NaAl11O17 (P63/mmc): theory against experiment

### C12
| source | value | notes |
|---|---|---|
| rVV10 | 125 GPa | calculated |
| MS2 | 133 GPa | calculated |
| RPBE | 119 GPa | calculated |
| PBE+D3 | 126 GPa | calculated |
| LAK | 135 GPa | calculated |
| HSE06+D3 | 139 GPa | calculated |
| DFT-HSE06 | 136 GPa | calculated |
| rev-vdW-DF2 | 125 GPa | calculated |
| optB88-vdW | 126 GPa | calculated |
| revPBE | 120 GPa | calculated |
| optB86b-vdW | 126 GPa | calculated |
| vdW-DF3-opt2 | 126 GPa | calculated |
| PBE0 | 136 GPa | calculated |
| vdW-DF-cx | 126 GPa | calculated |
| measured | 136 GPa | beta alumina, single crystal, optical interferometry |
| measured | 143 GPa | beta alumina, single crystal, inelastic neutron scattering |

### Band gap
| source | value | notes |
|---|---|---|
| DFT-r2SCAN | 5.44 eV | calculated |
| DFT-HSE06 | 6.47 eV | calculated |
| HSE06+D3 | 6.60 eV | calculated |
| PBE0 | 7.23 eV | calculated |
| RPBE | 4.46 eV | calculated |
| DFT-PBE | 4.50 eV | calculated |
| r²SCAN+D4 | 5.48 eV | calculated |
| DFT-PBEsol | 4.58 eV | calculated |
| DFT (LDA) | 4.73 eV | calculated |
| r²SCAN0 | 7.78 eV | calculated |
| BEEF-vdW | 4.50 eV | calculated |
| r²SCAN+D3 | 5.49 eV | calculated |
| SCAN | 5.41 eV | calculated |
| vdW-DF-cx | 4.63 eV | calculated |
| measured | 6.0 eV | β-alumina |

### C11
| source | value | notes |
|---|---|---|
| HSE06+D3 | 358 GPa | calculated |
| revPBE | 301 GPa | calculated |
| PBE+D3 | 322 GPa | calculated |
| DFT-HSE06 | 346 GPa | calculated |
| AM05 | 322 GPa | calculated |
| r²SCANh | 356 GPa | calculated |
| revPBE+D3 | 321 GPa | calculated |
| vdW-DF3-opt2 | 325 GPa | calculated |
| r²SCAN0 | 368 GPa | calculated |
| MS2 | 342 GPa | calculated |
| rev-vdW-DF2 | 322 GPa | calculated |
| vdW-DF-cx | 324 GPa | calculated |
| LAK | 350 GPa | calculated |
| PBE0 | 346 GPa | calculated |
| measured | 338 GPa | beta alumina, single crystal, inelastic neutron scattering |
| measured | 351 GPa | beta alumina, single crystal, optical interferometry |

### Poisson's ratio
| source | value | notes |
|---|---|---|
| vdW-DF-cx | 0.304 | calculated |
| AM05 | 0.302 | calculated |
| MS2 | 0.303 | calculated |
| DFT-HSE06 | 0.304 | calculated |
| RPBE | 0.297 | calculated |
| r²SCANh | 0.305 | calculated |
| optB88-vdW | 0.306 | calculated |
| rVV10 | 0.309 | calculated |
| rev-vdW-DF2 | 0.305 | calculated |
| PBE+D3 | 0.307 | calculated |
| PBE0 | 0.304 | calculated |
| HSE06+D3 | 0.31 | calculated |
| revPBE | 0.297 | calculated |
| vdW-DF3-opt2 | 0.306 | calculated |
| measured | 0.25 | β-Al2O3 |

### Lattice constant c
| source | value | notes |
|---|---|---|
| PBE0 | 22.57 Å | calculated |
| DFT (LDA) | 22.41 Å | calculated |
| PBE+D3 | 22.64 Å | calculated |
| r²SCANh | 22.53 Å | calculated |
| AM05 | 22.67 Å | calculated |
| DFT-r2SCAN | 22.57 Å | calculated |
| DFT-HSE06 | 22.57 Å | calculated |
| SCAN | 22.53 Å | calculated |
| revPBE+D3 | 22.64 Å | calculated |
| r²SCAN+rVV10 | 22.54 Å | calculated |
| BEEF-vdW | 22.81 Å | calculated |
| revPBE | 22.93 Å | calculated |
| DFT-PBEsol | 22.63 Å | calculated |
| DFT-PBE | 22.79 Å | calculated |
| measured | 22.53 Å | beta alumina, nominal formula, Na-rich in practice |
| measured | 22.45 Å | β-alumina |
| measured | 22.62 Å | diaoyudaoite, single crystal, single-crystal X-ray diffraction |
| measured | 22.6 Å | β-alumina |

### Bulk modulus
| source | value | notes |
|---|---|---|
| rVV10 | 150 GPa | calculated |
| vdW-DF-cx | 156 GPa | calculated |
| HSE06+D3 | 171 GPa | calculated |
| AM05 | 156 GPa | calculated |
| MS2 | 165 GPa | calculated |
| DFT-HSE06 | 166 GPa | calculated |
| revPBE | 145 GPa | calculated |
| vdW-DF3-opt2 | 156 GPa | calculated |
| LAK | 166 GPa | calculated |
| revPBE+D3 | 153 GPa | calculated |
| optB86b-vdW | 156 GPa | calculated |
| r²SCAN0 | 175 GPa | calculated |
| PBE+D3 | 154 GPa | calculated |
| PBE0 | 166 GPa | calculated |
| measured | 150 GPa | beta alumina, ceramic, nominal composition |